With HSE06, we obtain for CaTlInPbCl6 [R3] a volume per atom of 32.8 Å3/atom.

Calculations on CrIr7 [Fm-3m] with GGA-PBEsol yield a lowest zone-centre optic mode frequency (negative when imaginary) of 92.30 cm^-1.